Simulation summary

Crystal, Symmetry, Case, Theory, Remark, Result
CuGe4Se5, Immm, -, DFT-PBEsol, -, volume per atom 20.1 Å³ per atom
FeCo4Si, C2/m, on the lattice of FeCo4Ga, DFT-PBEsol, -, net magnetic moment μ 1.31 μB/atom
Ti4NbN4, I4/m, -, MACE-MPA-0 (machine-learned potential), -, Voigt–Reuss–Hill shear modulus 139.3 GPa; modulus of elasticity (Hill average) 351.0 GPa; elastic tensor component C11 441.0 GPa; elastic tensor component C12 150.0 GPa; elastic tensor component C13 130.4 GPa; elastic tensor component C33 491.7 GPa
Mo3Rh2Ni, P-6m2, -, DFT-PBEsol, -, elastic tensor component C33 487.3 GPa; elastic tensor component C44 122.2 GPa; Poisson's ratio (Voigt–Reuss–Hill average) 0.351; polycrystalline longitudinal sound velocity 5.996 km/s; shear sound speed (polycrystalline) 2.870 km/s; Debye characteristic temperature from elastic data 399.8 K
AsOFCl2, P21/c, -, r²SCAN+D3(BJ), -, mean distance between the arsenic site and the 2 closest atoms 1.665 Å
Ta4ReWMnCu, Pmm2, -, DFT-HSE06, -, density of states within about 0.4 eV of the Fermi energy 0.399 states/eV per atom
foordite SnNb2O6, -, "-3.6% uniaxial strain along [100], other dimensions held", DFT-r2SCAN, doubtful, conduction-band effective mass 1.44 mₑ
TiSSe, Pc, -, DFT-r2SCAN, -, density 3.188 g/cm3; mean nearest-neighbour (NN) spacing 2.312 Å; lattice parameter a 6.516 Å; lattice parameter b 8.032 Å; lattice parameter c 6.528 Å; lattice parameter β (conventional cell) 104.3 °
Ti4AuHgC2, P-6m2, -, WC, -, density of states within about 0.2 eV of the Fermi energy 0.696 states/eV per atom
PtZn2Al, P63/mmc, -, optB86b-vdW, -, volume per atom 15.7 Å³ per atom
Pd4CuIn5, P3m1, +1% biaxial strain in the (0001) plane, mBEEF, -, density of states within about 0.2 eV of the Fermi energy 0.414 states/eV per atom
C7H3IN4, P21, at 1.5 GPa, DFT (LDA), doubtful, direction-averaged hole mass mh (harmonic mean) 1.721 mₑ
FeCoPd2, P3m1, -, EAM (force field), without LO-TO splitting, maximum zone-center phonon frequency (no LO-TO splitting) 273 1/cm
Sr3Ga, P4/mmm, -, MS-B86bl, -, density of states within about 0.2 eV of the Fermi energy 0.878 states/eV per atom; average electron speed at the Fermi level 3.689 10⁵ m/s
Hg2Cd4S3Se3, P3m1, +0.8% biaxial strain in the (0001) plane, DFT-r2SCAN, -, volume per atom 27.6 Å³ per atom
ordered W0.5Mo0.5, Cmm2, +2% biaxial strain in the (001) plane, DFT-r2SCAN, -, lattice parameter a 3.225 Å; lattice parameter b 4.570 Å; lattice parameter c 17.59 Å; density 14.34 g/cm3; mean nearest-neighbour (NN) spacing 2.725 Å; shortest W–neighbor distance in the first coordination shell 2.721 Å
1T-PtS2, P-3m1, -, vdW-DF-cx, -, elastic tensor component C44 49.42 GPa; Poisson's ratio (Voigt–Reuss–Hill average) 0.198
YFeI, P-3m1, -, r²SCAN+D3(BJ), -, volume per atom 26.3 Å³ per atom
Cd4S3Te, Cmmm, -, DFT-r2SCAN, -, density 6.256 g/cm3; mean nearest-neighbour (NN) spacing 2.770 Å; lattice parameter a 7.985 Å; lattice parameter b 11.26 Å; lattice parameter c 3.977 Å; mean distance between the cadmium site and the 6 closest atoms 2.818 Å
SnV2S5Te, P3m1, -, PBEsol+SOC, -, density of states within about 0.2 eV of the Fermi energy 0.446 states/eV per atom; highest spin moment of any atom 0.710 μ_B; highest atom-resolved orbital moment mL in absolute value 0.017 μ_B
LaTaN2O, Fmmm, -, DFT-r2SCAN, -, conduction-band effective mass 0.38 mₑ
HfSn3S6Se2, P3m1, -, HSE03, -, calculated band gap 1.01 eV
TlNbF8, Amm2, -, SCAN, doubtful: it includes the strain energy of another functional's geometry, E_form -2.63 eV/atom
Cs2SnF4I2, I4/mmm, -, DFT-PBEsol, -, conduction-band effective mass 0.47 mₑ